Simulation summary

Formula, Space group, Functional, Bandgap calculated with spin–orbit coupling (SOC) [eV]
ordered In0.125Ga0.875N, "Cm, No. 8", hybrid DFT (HSE06), 2.69